Calculated properties

Compound & Symmetry & Functional & Remark & Result \\
\hline
CsGdS2 & P63/mmc & HSE06 & - & electronic permittivity 4.54; refractive index 2.13; birefringence 0.120; reflectance below the gap 0.131; electronic polarisability 15.1 Å³ per formula unit \\
BaTiV2O8 & P-3m1 & r²SCAN & - & electronic permittivity 4.26; ionic permittivity 15.9; refractive index 2.06; birefringence 0.139; reflectance below the gap 0.120; electronic polarisability 23.2 Å³ per formula unit \\
PbVO3Cl & Pnma & HSE06 & - & electronic permittivity 4.89; refractive index 2.21; birefringence 0.226; reflectance below the gap 0.142; electronic polarisability 12.6 Å³ per formula unit \\
Sr2BN2Br & R-3m & r²SCAN & - & electronic permittivity 3.37; ionic permittivity 3.98; refractive index 1.83; birefringence 0.080; reflectance below the gap 0.087; electronic polarisability 13.7 Å³ per formula unit \\
SrCaHf2O6 & Imm2 & r²SCAN & - & electronic permittivity 4.08; refractive index 2.02; birefringence 0.010; reflectance below the gap 0.114; electronic polarisability 16.0 Å³ per formula unit; highest polar longitudinal frequency 817 cm-1 \\
Cs2Li3I5 & C2/m & HSE06 & - & electronic permittivity 3.15; refractive index 1.77; birefringence 0.016; reflectance below the gap 0.078; electronic polarisability 37.7 Å³ per formula unit \\
molybdenyl nitrate & P21/c & r²SCAN and r²SCAN+rVV10 & - & electronic permittivity 2.94; ionic permittivity 1.82; refractive index 1.72; birefringence 0.142; reflectance below the gap 0.069; electronic polarisability 13.6 Å³ per formula unit \\
BaSi2O2N2 & Pbcn & r²SCAN & has imaginary modes & electronic permittivity 3.59; ionic permittivity 15.7; refractive index 1.89; birefringence 0.049; reflectance below the gap 0.095; electronic polarisability 10.3 Å³ per formula unit \\